DFT results

La2PtCu2 [C2/m] was studied in r²SCAN, where its electrons per atom (filled shells, La 5d) equals 2.2, its band centre from the Fermi level (filled shells, La 5d) equals -2.31 eV, its electrons per atom (filled shells, La 4f) equals 0.2, its band centre from the Fermi level (filled shells, La 4f) equals -2.22 eV, its electrons per atom (filled shells, Pt 5d) equals 9.0 and its band centre from the Fermi level (filled shells, Pt 5d) equals -3.58 eV. Within r2SCAN+U, MgInMoF6 [P-31c] is found to have a mean electron effective mass of 0.99 electron masses. Ca7Sn6 [Pnma, #62] was studied in r²SCAN, where its states at the Fermi level equals 0.50 per eV per atom. Within r²SCAN, Hf5Au3 [P4/mmm, #123] is found to have a states at Fermi level with spin-orbit coupling of 0.57 per eV per atom. Within r²SCAN, La2CuAu3Al4 [P-4m2, #115] is found to have a unscreened plasma energy of free electrons of 4.67 eV, a least unscreened plasma energy over polarisations of 3.48 eV, a lowest plasmon of 12.79 eV, a plasmonic quality −ε1/ε2 at 633 nm of 0.28, a sunlight absorbed by an opaque piece of 39 % and a daylight through a 10 nm film of 32 %. ScNiAs2 [P4/nmm, #129] was studied in r²SCAN, where its nearest neighbours (Ni–As) equals 2.35 Å, its nearest neighbours (As–As) equals 2.70 Å and its nearest neighbours (Sc–As) equals 2.86 Å. AgBiMo2O8 [I-4, #82] was studied in r2SCAN with spin–orbit coupling, where its valence spin splitting equals 92 meV and its conduction spin splitting equals 240 meV. Nb4AlC2Sb [P-6m2] was studied in r²SCAN (remark: metallic, and in good metals electrons carry most of the heat), where its bulk over shear modulus equals 1.68, its longitudinal sound speed equals 6.59 km/s, its transverse sound speed equals 3.80 km/s, its mean sound speed equals 4.22 km/s, its Debye temperature equals 506 K and its minimum lattice thermal conductivity equals 1.3 W/(m K).